ωB97M-V//ωB97X-D3(BJ) predicts that the gas-phase dissociation BEt2Cl⁺ → BEt2 + Cl⁺ (remark: not checked against measurements) has a dissociation energy at 0 K of 8.76 eV.

optB88-vdW//rev-vdW-DF2 predicts that the surface dissociation step CH₃O* + * → HCHO* + H* on Ni/Si-terminated NiSi(111) (remark: the same calculation in rev-vdW-DF2 missed its lab check) has an activation barrier from the adsorbed reactant of 1.66 eV.

PBEsol gives Y₃Pd₂Si₃ [No. 63] (structure optimized with r2SCAN, axes chosen so that c > b > a) a ballistic conductance per area (across the (001) plane) of 0.142 ×10¹⁵ S/m², a ballistic conductance per area (across the (100) plane) of 0.274 ×10¹⁵ S/m², a ballistic conductance per area (across the (010) plane) of 0.272 ×10¹⁵ S/m², a ballistic conductance per area (across the (110) plane) of 0.272 ×10¹⁵ S/m², a ballistic conductance per area (across the (101) plane) of 0.266 ×10¹⁵ S/m² and a ballistic conductance per area (across the (011) plane) of 0.235 ×10¹⁵ S/m².

ωB97X-D3(BJ) predicts that gaseous SiCl(OH) (name: chloro(hydroxo)silicon) has a Hirshfeld charge on the Si atom of 0.31 e, a Hirshfeld charge on the Cl atom of -0.18 e and a Hirshfeld charge on the hydroxo ligand of -0.13 e.

RPBE + dilute-defect thermodynamics predicts that interstitial Si in CoSi [No. 198] (displacing one Co atom from its lattice site) (remark: not checked against measurements; may not be converged with the cell's size) has an effective formation energy at low temperature (stoichiometric crystal) of 5.92 eV.

RPBE on r²SCAN geometries gives Ge_Ta in a-TaN (mean value over the sites sampled) (remark: not checked against measurements; a learned potential made the glass; some hops don't start from their lowest state; the glass settled further at some sites; some hops differ from the host atom's; sites were chosen for an easy hop of the host's atom) a binding energy to a neighbouring Ta vacancy (positive if they attract) of -0.07 eV.

ωB97M(2)//PBE0-D3(BJ) predicts that the gas-phase reaction [Be(OMe)2]2 → 2 Be(OMe)2 (remark: not checked against measurements) has a dissociation enthalpy at 298 K of 235.8 kJ/mol.

transition-state theory on HSE06-D3(BJ)//r²SCAN+rVV10 gives the reaction N-[C3H7Cl2Si]* + Ru(EtCp)2 → N-Ru(EtCp)* + [C3H7Cl2Si]EtCp (Ru(EtCp)2 = bis(ethylcyclopentadienyl)ruthenium) at a full inhibitor layer of trichloro(propyl)silane (bound by Si(nPr)Cl3 + H* → SiC3H7Cl2* + HCl; 2.6 per nm²), less one molecule per cell, on amorphous Si₃N₄ film surface with NH₂ and NH site densities of 4.3 and 4.3 nm⁻², respectively (1.16 nm² surface unit cell, gas-phase pressure of 10 Pa) (remark: not checked against measurements; a spectator ligand has slipped on or left its metal; from a constrained structure, not a true saddle; its edge-sharing tetrahedra may be unusually reactive; one patch of a glass that a learned potential made; the separated products may be too high; the slab has a lower form; with estimated vibrations) a log10 of the net rate per site in s⁻¹, ignoring competing reactions (150 °C) of -39.5, a log10 of the net rate per site in s⁻¹, ignoring competing reactions (250 °C) of -32.2 and a log10 of the net rate per site in s⁻¹, ignoring competing reactions (350 °C) of -27.3.

r²SCAN+rVV10 on r²SCAN geometries predicts that an extra Mo atom in amorphous Ta2O5 (charge +5, Fermi level at mid-gap, mean over cells' lowest sites) (remark: not checked against measurements; a learned potential made the glass) has a solution energy (against bulk Mo) of -2.06 eV and a solution energy (against a free Mo atom) of -8.05 eV.

HSE06 gives wurtzite GaN with Li on 8.33% of the cation sites and Ta on 8.33% of the cation sites (stress-free, one quasi-random Ga40Li4Ta4N48 cell, single domain) (remark: not checked against measurements) an elastic constant C11 of 310 GPa, an elastic constant C12 of 125 GPa, an elastic constant C13 of 91 GPa, an elastic constant C33 of 285 GPa and an elastic constant C44 of 86 GPa.

HSE06 on r²SCAN geometries gives an O atom (bonded to 1 In, 1 Ga and 2 Zn at 1.89 to 2.34 Å) in amorphous In-Ga-Zn oxide (In:Ga:Zn = 3:1:2) (defect-free, quenched sample 7) (remark: such values missed their lab check; a learned potential made the glass; the sign means little, as η is near 1) a quadrupole coupling C_Q of ¹⁷O of -2.20 MHz.

r²SCAN-D4//ωB97X-D3(BJ) gives the gas-phase dissociative electron attachment e⁻ + GaMe2(Me-amd) → GaMe2 + Me-amd⁻ (Me-amd: N,N'-dimethylacetamidinato) (remark: not checked against measurements) a thermochemical threshold energy at 0 K of 2.39 eV.

rev-vdW-DF2 with HSE06 band edges gives substitutional Ru on the Al site in Y₃Al₅O₁₂ garnet (Wyckoff 16a site with 6 O neighbours, mean distance 1.92 Å, chemical potentials set to the elemental phases) (remark: not checked against measurements) a formation energy with Fermi level in mid gap of 6.78 eV and a most stable charge with Fermi level in mid gap of 1 e.

r²SCAN + a Boltzmann size-effect model predicts that face-centered cubic Pb (grain-boundary-free, perfectly rough surfaces (p = 0), orientationally averaged) (remark: not checked against measurements; the phonons aren't converged; the lattice has imaginary phonons at 295 K in one or more functionals) has a square-wire resistivity at 295 K (5 nm wide) of 34.0 μΩ cm, a square-wire resistivity at 295 K (10 nm wide) of 25.7 μΩ cm, a square-wire resistivity at 295 K (20 nm wide) of 21.6 μΩ cm and a square-wire resistivity at 295 K (50 nm wide) of 19.3 μΩ cm.

PBE0-D3(BJ)//ωB97X-D3(BJ) gives the electron-attachment-induced cleavage of vapor-phase CrOBr into neutral CrO and the atomic bromine anion (remark: not checked against measurements) a thermochemical threshold energy at 0 K of 0.39 eV.

rev-vdW-DF2//r²SCAN+rVV10 gives the reaction SiH3CH3(g) → SiH2CH3* + H* (dissociative adsorption) at the two atoms of one dimer (bare Si and bare Si) on clean Si(001)-2×1 with one C atom just underneath the site (surface cell area 2.36 nm²) (remark: r2SCAN+rVV10 missed its lab check on barriers) an activation barrier (from the adsorbed state) of 0.37 eV, a transition-state energy (relative to the separated reactants) of -0.19 eV and a reverse barrier of 2.05 eV.